Computed values

Task: estimate the PBEsol (partly with r2SCAN force constants) + T-matrix and Boltzmann transport result for hydrogen in an interstitial position in MgO (magnesium oxide) (charge -1, no free-carrier scattering) (remark: the same calculation in r2SCAN missed its lab check on dopants that give free carriers; the defect's scattering is probably a little low).
Answer: lattice thermal conductivity (LTC) with 1 × 10^17 defects/cm^3 at T = 300 K 54.2 W/mK, kL (300 K, defect conc. 1e18 cm⁻³) 54.0 W/mK, lattice thermal conductivity at 300 K for a defect concentration of 1 × 10¹⁹ cm⁻³ 52.2 W/mK, 300 K lattice thermal conductivity at a defect density of 1E20 cm-3 40.9 W/mK and lattice thermal conductivity κL (300 K, 1e21 defects/cm³) 19.7 W/mK

Task: estimate the HSE06 (partly with r2SCAN force constants) + T-matrix and Boltzmann transport result for Mn on In's site in zinc-blende InP (F-43m) (charge -1, 5 unpaired electrons, no free-carrier scattering, 1e20 defects/cm³) (remark: the same calculation in r2SCAN missed its lab check on dopants that give free carriers; leaves out scattering by the defect's spin or reorientation; the change in the bonds probably reaches beyond the atoms calculated).
Answer: lattice thermal conductivity at 300 K with defect scattering from the mass difference only 45.9 W/mK